PBEsol on rescaled r2SCAN geometries gives one nitrogen atom introduced into the amorphous Ru₇₀Ta₃₀ structure (for 50% equilibrium filling of the most stable site under ideal N₂ gas, averaged over the simulated samples) (remark: not checked against measurements; the glass itself settled at a site, which makes this unsure; a most stable site has a host atom moved to another place, and a lower one may have been missed; a learned potential made the glass) a log10 gas pressure (bar, 25 °C) of -34.4, a log10 gas pressure (bar, 100 °C) of -25.7 and a log10 gas pressure (bar, 400 °C) of -10.3.